Computed values

LDA predicts that RbScTe<sub>2</sub> (R-3m) has an E<sub>f</sub> of -1.34 eV atom⁻¹.